Computed values

formula & space group & case & theory & remark & result \\
\hline
SiC (silicon carbide) & F$\bar{4}$3m & O_C at the Si-core Lomer edge dislocation, Burgers vector 1/2⟨110⟩, line along ⟨110⟩, glide plane (001), core structure: 5/7 ring, one defect per 12.3 Å of line & HSE06 on r2SCAN geometries & the same calculation in r2SCAN missed its lab check in Si; the crystal between the cell's cores is strongly sheared & E$_b$ to the dislocation (q = +2, E$_b$ > 0 attractive) 1.52 eV; E$_b$ to the dislocation (q = +1, E$_b$ > 0 attractive) 1.79 eV; E$_b$ to the dislocation (q = 0, E$_b$ > 0 attractive) 2.08 eV \\
wurtzite AlN & P63mc & interstitial Pt, neutral, 1e20 defects/cm³, averaged over directions & PBEsol (partly with r2SCAN force constants) + T-matrix and Boltzmann transport & the same calculation in r2SCAN missed its lab check & phonon thermal conductivity at 300 K including only the defect's force-constant perturbation and not its mass 129 W/(m·K) \\
added La atom in a-Cu$_{50}$Ta$_{50}$ & - & inserted into the largest voids, then relaxed, average over sites & PBEsol on r2SCAN geometries & the same calculation in r2SCAN missed its lab check; a learned potential made the glass; other atoms move most in some hops; single hops understate the barrier to diffusion & lowest barrier for a single hop 1.33 eV \\
amorphous In-Zn oxide (In:Zn = 1:2) & - & In atom (bonded to 5 O; to 6 O without the defect; 2.22 Å from the defect) at an O vacancy (charge 0; the missing O was bonded to 1 In and 3 Zn; nearest metals Zn at 1.7 Å, Zn at 1.8 Å, In at 2.2 Å, Zn at 2.7 Å and In at 3.0 Å) & r2SCAN & such values missed their lab check, which had only other elements; a learned potential made the glass; it may ionize in a larger cell; includes a lasting rearrangement of the glass & C_Q(¹¹⁵In) -117 MHz; EFG asymmetry parameter η 0.36 \\
amorphous gallium-zinc oxide (1:1 Ga:Zn) & - & O atom (bonded to 1 Ga and 2 Zn at 1.82 to 1.94 Å) (the higher in coupling of 2 such), pristine structure from quench run 5 & r2SCAN with semicore states & such values missed their lab check; a learned potential made the glass & NQCC C_Q for ¹⁷O 5.31 MHz \\
gas-phase dissociative electron attachment e⁻ + NiCl2(NCMe) → NiCl(NCMe)⁻ (rearranged) + Cl & - & NCMe: acetonitrile & B2GP-PLYP-D3(BJ)//ωB97X-D3(BJ) & not checked against measurements; the double hybrid and the other functionals disagree & thermodynamic threshold energy at 0 K 0.78 eV \\
an O vacancy near the interface of amorphous HfO2 on monolayer WS2 & - & 6.1 Å into the amorphous HfO2 from interface 2, at a site bonded to 3 Hf, Fermi level at the VBM of monolayer WS2, against O2 molecules & r2SCAN+rVV10 & one site in one model; not checked against measurements & formation energy of the defect with charge q = +1 4.23 eV; formation energy of the defect with charge q = 0 6.61 eV \\
2D α-In$_2$Se$_3$-like AlGaSSe$_2$ with the bottom-to-top atomic sequence Se-Al-S-Ga-Se & - & polar start, lower cation fourfold and upper cation sixfold coordinated, relaxed & LDA & not checked against measurements; another form is lower than the polar one & calculated VBM–CBM gap 1.22 eV \\